Calculated properties

gas-phase ligand exchange MoH2Cp2 + AlCl3 → MoHCp2Cl + AlHCl2 by ωB97X-D3(BJ) => length of the new aluminum–hydrogen bond in the second reaction product 1.56 Å, Mayer bond order of the new Al-H bond in the second product 0.96, net charge on Al in the second product from Hirshfeld population analysis 0.54 e
gaseous AlH2(CF3) by PBE0-D3(BJ) => Al-H bond length (central atom to ligand) 1.575 Å, Al-C bond length (central atom to ligand) 2.030 Å, IAO atomic charge at the Al center 0.82 e, Bader charge of the central Al atom 2.25 e
gaseous AlH2(NH2)⁻, doublet, anion of: amidodihydridoaluminium by ωB97X-D3(BJ) (remark: the ion is at best metastable) => distance from central Al to ligand H 1.631 Å, d(Al–N) 1.863 Å, H–Al–H interatomic angle 114 °, θ(H–Al–N) 110 °
gaseous AlH(OMe)2⁻, doublet, anion of: hydridodimethoxoaluminium by ωB97X-D3(BJ) (remark: the ion is at best metastable) => distance from central Al to ligand H 1.621 Å, distance from central Al to ligand O 1.771 Å, minimum H-Al-O angle 108 °, max. bond angle H-Al-O 109 °, O–Al–O interatomic angle 112 °
gaseous AlH2(NiPr2), name: (diisopropylamido)dihydridoaluminium by ωB97X-D3(BJ) => distance from central Al to ligand H 1.585 Å, d(Al–N) 1.773 Å, H–Al–H interatomic angle 122 °, minimum H-Al-N angle 117 °, max. bond angle H-Al-N 121 °
gaseous AlH(NEtMe)⁺, singlet, cation of: (ethylmethylamido)hydridoaluminium by ωB97X-D3(BJ) => distance from central Al to ligand H 1.546 Å, d(Al–N) 1.722 Å, θ(H–Al–N) 165 °
gaseous AlH(SMe)⁺, singlet, cation of: hydrido(methanethiolato)aluminium by ωB97X-D3(BJ) => distance from central Al to ligand H 1.548 Å, d(Al–S) 2.087 Å, θ(H–Al–S) 178 °
product complex for the gas-phase abstraction reaction AlH(CH3)2 + O → Al(CH3)2 + OH, triplet multiplicity by ωB97X-D3(BJ) => d(Al–H) for the bond broken by the reaction 2.38 Å, Mayer bond order of the Al–H bond broken in the reaction 0.04, separation of the oxygen and hydrogen atoms between which the reaction forms a bond 0.96 Å, O–H Mayer BO (bond made in the reaction) 0.95
gas-phase silylation reaction AlH(CH3)2 + SiHCl3 → Al(SiCl3)(CH3)2 + H2 by ωB97X-D3(BJ) => reacting Al-H bond length in reactant 1 1.59 Å, Al–H Mayer bond order in the first reactant (reacting bond) 0.94, first reactant's Hirshfeld charge on aluminum 0.55 e, H–Si bond length (reacting bond, second reactant) 1.47 Å, Mayer bond order of the reacting H-Si bond in the second reactant 0.94
gaseous [AlHMe2]2 by PBE0-D3(BJ) => Al-H bond length (central atom to ligand) 1.747 Å, Al-C bond length (central atom to ligand) 1.951 Å, IAO atomic charge at the Al center 0.96 e, Bader charge of the central Al atom 2.30 e, spacing between the two central atoms 2.612 Å
gaseous AlH2(NMe3)⁻, singlet, anion of: dihydrido(trimethylamine)aluminium by ωB97X-D3(BJ) => distance from central Al to ligand H 1.703 Å, d(Al–N) 2.301 Å, H–Al–H interatomic angle 97 °, θ(H–Al–N) 86 °
TS for the homogeneous vapor-phase exchange of ligands that converts SiH2I2 and Al(C2H5)3 into SiHI2CH2CH3 and AlH(C2H5)2, reaction path with 2S+1 = 1 by ωB97X-D3(BJ) => r_Al–H (forming bond) 1.72 Å, forming-bond Al-H Mayer BO 0.37
gaseous AlH2(NCO)⁺, doublet, cation of: dihydrido(isocyanato)aluminium by ωB97X-D3(BJ) => distance from central Al to ligand H 1.560 Å, d(Al–N) 1.883 Å, H–Al–H interatomic angle 147 °, minimum H-Al-N angle 106 °, max. bond angle H-Al-N 107 °
gaseous AlH2(SH) by PBE0-D3(BJ) => Al-H bond length (central atom to ligand) 1.579 Å, Al-S bond length (central atom to ligand) 2.181 Å, IAO atomic charge at the Al center 0.71 e, Bader charge of the central Al atom 2.23 e
pre-reactive complex for gas-phase ligand exchange between AlH(CH3)2 and SiH2Cl2 to form Al(CH3)2Cl and SiH3Cl, spin singlet by ωB97X-D3(BJ) => d(Al–H) for the bond broken by the reaction 1.62 Å, Mayer bond order of the Al–H bond broken in the reaction 0.77, d(Si–Cl) for the bond broken by the reaction 2.10 Å, Mayer bond order of the Si–Cl bond broken in the reaction 0.95, separation of the aluminum and chlorine atoms between which the reaction forms a bond 2.50 Å, Al–Cl Mayer BO (bond made in the reaction) 0.34
gaseous AlH2Et⁺, doublet, cation of: ethyldihydridoaluminium by ωB97X-D3(BJ) => distance from central Al to ligand H 1.554 Å, distance from central Al to ligand C 2.215 Å, θ(C–Al–H) 106 °, H–Al–H interatomic angle 148 °